DFT results

Al4 Co1 Pt2 (space group R-3m)
functional: PET-OMat-S (machine-learned potential)
average volume per atom: 14.9 Å³ per atom

TcCl3 (space group R-3m), Se substituting for Cl (site 2 of 3), 1 in 18
functional: HSE06
remark: doubtful: the cells may be in different spin or electronic states, so their differences needn't come from the stated change
computed widest DOS gap near the Fermi level EF: 1.074 eV
computed energy separation between the highest filled and lowest empty states: 1.074 eV

Sr3Mg2Al4 (space group C2/m)
functional: vdW-DF3-opt1
remark: doubtful: it includes the strain energy of another functional's geometry
formation energy from the elements: -0.20 eV atom⁻¹

Cr1 Mn1 V3 (space group Cmcm), (001) facet, 8.1 Å film
functional: LDA
remark: doubtful: it includes the strain energy of another functional's geometry
γ_surf: 3.45 J m⁻²

Bi2 Co2 Sc1 Ta1 (space group Pmn21), (100) facet, 6.4 Å film
functional: r²SCAN+rVV10
ionization potential (IP): 4.18 eV

Ag4 Ca5 Zn1 (space group P4/mmm), (101) facet, 3.6 Å film
functional: HSE06
mean density of states in a window of roughly ±0.2 eV centred on EF: 0.512 states/eV per atom

Al5 Co1 (space group P-3m1), (10-10) facet, 12.1 Å film
functional: PBEsol
mean nearest-neighbor separation: 2.573 Å
slab thickness d between the centres of the outermost atoms: 11.74 Å
minimum interatomic distance: 2.364 Å

RuCoGa2 (space group Fm-3m)
functional: LDA
mean density of states in a window of roughly ±0.2 eV centred on EF: 0.426 states/eV per atom
avg. Fermi velocity vF: 5.295 10⁵ m/s

As4 Fe1 (space group C2/m), S_As center (next to 3 As and 1 Fe), 1 in 24
functional: SevenNet-l3i5 (machine-learned potential)
ΔE_sub: 0.11 eV

Br1 Cl1 Cs2 F2 (space group I4mm), V_F⁰ center (next to 1 Cl and 5 Cs), 30-atom cell
functional: RS-DDH
remark: doubtful
computed widest DOS gap near the Fermi level EF: 4.088 eV

Gd2Si2O7 (space group C2/m), In substituting for Si, 1 in 6
functional: r2SCAN
ΔE_sub: 7.63 eV

WAl12 (space group Im-3)
functional: LAK
mean density of states in a window of roughly ±0.4 eV centred on EF: 0.317 states/eV per atom

ordered Mg0.5Zn0.5S (space group Cm)
functional: PET-OMat-S (machine-learned potential)
average volume per atom: 21.7 Å³ per atom

Ge1 Hf3 Si2 Zr3 (space group P-62m)
functional: WC
mean density of states in a window of roughly ±0.4 eV centred on EF: 0.681 states/eV per atom

Fr1 Na2 S4 Sb1 (space group I-42m), V_Sb⁰ center, 32-atom cell
functional: N12
total magnetic moment per cell: 1 μB
largest local magnetic moment (spin contribution): 0.145 μB

Ba1 In1 Pd1 Sn2, (100)-oriented film, about 10 Å thick (on the ordered crystal's own axes), with Cd for the outermost In
functional: optPBE-vdW
work function φ: 3.76 eV

MnCoGa (space group I4mm)
functional: PBEsol
mean density of states in a window of roughly ±0.2 eV centred on EF: 0.990 states/eV per atom
avg. Fermi velocity vF: 2.296 10⁵ m/s
degree of spin polarisation around EF: -47.79 %
largest local magnetic moment (spin contribution): 2.927 μB

Cu3 In1 O2 (space group Cmce)
functional: SevenNet-l3i5 (machine-learned potential)
bulk elastic modulus: 51 GPa

Sc2IrAl (space group P4/mmm), neutral Sc vacancy, 32-atom cell, from the pure elements
functional: r2SCAN
formation energy E_f: 2.48 eV

As1 Au1 La1 (space group P63/mmc)
functional: HSE06
remark: doubtful: it includes the strain energy of another functional's geometry
formation energy from the elements: -1.10 eV atom⁻¹

Ca2Ta2O7 (calcium pyrotantalate) (space group Fd-3m), Na_Ca center, 1 in 8
functional: r2SCAN
ΔE_sub: 4.77 eV

TlCrOsO6 (space group P312), (11-20) surface, 7.6 Å film
functional: HISS
computed E_gap: 0.88 eV

IrAl3 (space group Cmcm), (001) surface, 12.7 Å film
functional: HSE06
mean density of states in a window of roughly ±0.2 eV centred on EF: 0.282 states/eV per atom

Fe2 Ga1 Si1 (space group P4/mmm), N_i⁰ center, 32-atom cell
functional: PBEsol
remark: doubtful
total magnetic moment per cell: 0.000 μB

Li1 Se2 Tb1 (space group R-3m)
functional: PBEsol
largest local magnetic moment (spin contribution): 5.859 μB

MgRh2Si (space group P4/mmm), neutral Rh-on-Mg antisite, 32-atom cell
functional: OFR2
mean density of states in a window of roughly ±0.4 eV centred on EF: 0.385 states/eV per atom

Pd1 Ru1 Sc2 (space group P4/mmm)
functional: PBEsol
bulk elastic modulus: 142 GPa

Co2 Cu1 Ni2 (space group P-3m1), (10-10) facet, 4.3 Å film
functional: PBEsol+SOC
γ_surf: 2.82 J m⁻²

Ag8 In1 (space group I4/mmm), (100) facet, 13.0 Å film
functional: PBEsol
mean density of states in a window of roughly ±0.2 eV centred on EF: 0.295 states/eV per atom

Zr5RuFe4 (space group P4/mmm), (101) surface, 6.2 Å film
functional: r2SCAN
mean density of states in a window of roughly ±0.2 eV centred on EF: 0.780 states/eV per atom
degree of spin polarisation around EF: -31.61 %
largest local magnetic moment (spin contribution): 2.966 μB

Mg2AuAg (space group P4/mmm)
functional: HSE06
mean density of states in a window of roughly ±0.4 eV centred on EF: 0.247 states/eV per atom

Ga2 Ge1 Se1 (space group I-42d), (110) facet, 4.0 Å film
functional: vdW-DF-cx
ionization potential (IP): 5.11 eV